DFT results

[r²SCAN] substitutional Sb on the Si site at the Si-terminated NiSi₂(111)/Ta-terminated WC-type TaN(0001) coincidence interface, energetically preferred site, 0.88 nm² of interface per solute atom, 7:12 surface cells matched at 10.9°, mismatch strain of -1% and -1% taken up by TaN (remark: an idealized interface, with no sites tried inside the TaN): distance from the Sb solute to the nearest Ni atom = 2.54 Å, distance from the Sb solute to the nearest Si atom = 2.76 Å, distance from the Sb solute to the nearest Ta atom = 2.99 Å, Bader charge of the Sb solute = -0.09 e, Voronoi volume V_V of solute Sb = 17.8 Å³